bare, unpassivated (111) Cu₂O, surface Cu atom (bonded to O, and to O of the adsorbate; 0.6 Å below the adsorbate-free surface's top heavy atom) beside intact adsorbed EtOH, θ = 0.81 nm⁻² by r2SCAN+rVV10 (remark: another termination may be more stable; the surface is metastable, as it has a lower form; includes a rearrangement of the slab) → r(Cu-O) 1.84 Å, Cu–O bond length to the adsorbate 1.92 Å